Ti$_{3}$In, film, in (001) orientation,, ~10 Å slab cut parallel to {10-10} of the hexagonal parent structure, with Tl occupying the outermost In sites
functional: DFT-PBEsol
DOS within ~0.2 eV of E$_{F}$: 1.121 states/eV per atom

Ti2Ga [Cmcm]
functional: DFT-r2SCAN
DOS within ~0.2 eV of E$_{F}$: 0.859 states/eV per atom

ZnVO$_{3}$(100) surface [No. 62], 7.7 Å thick film
functional: DFT-PBEsol
DOS within ~0.2 eV of E$_{F}$: 0.256 states/eV per atom
spin polarization near E$_{F}$: 92.21 %
highest spin magnetic moment among all atomic sites: 1.274 Bohr magnetons

LaN2 [Fm-3m], (110) surface, 8.1 Å film
functional: DFT-r2SCAN
DOS within ~0.2 eV of E$_{F}$: 0.640 states/eV per atom

Sr$_{2}$Ir(110) surface [No. 225], 7.6 Å thick film
functional: DFT-PBEsol
DOS within ~0.2 eV of E$_{F}$: 0.876 states/eV per atom

SnTe$_{5}$ [No. 10]
functional: r2SCAN+D3(BJ)-ATM
DOS within ~0.2 eV of E$_{F}$: 0.390 states/eV per atom

Ir$_{3}$Co(11$\bar{2}$0) surface [No. 187], 5.4 Å thick film
functional: DFT-PBEsol
DOS within ~0.2 eV of E$_{F}$: 1.516 states/eV per atom
spin polarization near E$_{F}$: -10.81 %
highest spin magnetic moment among all atomic sites: 1.865 Bohr magnetons

Ta$_{5}$Mo$_{4}$Ni(101) surface [No. 123], 9.4 Å thick film
functional: vdW-DF2
DOS within ~0.2 eV of E$_{F}$: 1.034 states/eV per atom

Sc$_{3}$Pd$_{2}$In$_{3}$(10$\bar{1}$0) surface [No. 189], 12.8 Å thick film
functional: optB88-vdW
DOS within ~0.2 eV of E$_{F}$: 0.804 states/eV per atom

CrCu$_{8}$(001) surface [No. 139], 5.4 Å thick film
functional: DFT-r2SCAN
remark: doubtful
DOS within ~0.2 eV of E$_{F}$: 0.388 states/eV per atom

Si2C [P2/m], (010) surface, 7.7 Å film
functional: DFT-HSE06
DOS within ~0.2 eV of E$_{F}$: 0.199 states/eV per atom

MgIr$_{2}$In(110) surface [No. 225], 11.1 Å thick film
functional: DFT-HSE06
remark: doubtful
DOS within ~0.2 eV of E$_{F}$: 0.270 states/eV per atom

Al5Se8 [F-43m], (001) surface, 15.6 Å film
functional: DFT-PBEsol
DOS within ~0.2 eV of E$_{F}$: 0.382 states/eV per atom

MnFeSi$_{2}$(100) surface [No. 4], 13.3 Å thick film
functional: DFT-PBEsol
DOS within ~0.2 eV of E$_{F}$: 0.758 states/eV per atom
spin polarization near E$_{F}$: -38.81 %
highest spin magnetic moment among all atomic sites: 2.567 Bohr magnetons

ZrNbRuC [P-6m2]
functional: EV93
DOS within ~0.2 eV of E$_{F}$: 0.625 states/eV per atom

CaPtSiGe2 [I4mm], (100) surface, 13.1 Å film
functional: DFT-r2SCAN
DOS within ~0.2 eV of E$_{F}$: 0.332 states/eV per atom